First-principles data

An In atom (bonded to 4 O; 3.13 Å from the defect) at two interstitial H from a split H2 (charge 0; as one H on metal and a hydroxyl; the metals nearest to either H are Zn at 1.6 Å, In at 2.7 Å, In at 2.8 Å, Zn at 2.8 Å and In at 3.1 Å) in a-InGaZnO (In:Ga:Zn = 2:1:2) was studied in r2SCAN (remark: such values missed their lab check, which had only other elements; a learned potential made the glass), where its QCC C_Q for In-115 equals -291 MHz and its η_Q equals 0.41.
Within r2SCAN, hexagonal Si (space group No. 194) (hexagonal-diamond structure, in tension along [2-1-10], other stresses relaxed) is found to have an interatomic distance for the most elongated Si–Si neighbor pair under 12.5% tensile strain of 2.474 Å, an interatomic distance for the most elongated Si–Si neighbor pair under 15% tensile strain of 2.500 Å, an interatomic distance for the most elongated Si–Si neighbor pair under 17.5% tensile strain of 2.529 Å, an interatomic distance for the most elongated Si–Si neighbor pair under 20% tensile strain of 2.557 Å, an interatomic distance for the most elongated Si–Si neighbor pair under 22.5% tensile strain of 2.578 Å and an interatomic distance for the most elongated Si–Si neighbor pair under 25% tensile strain of 2.598 Å.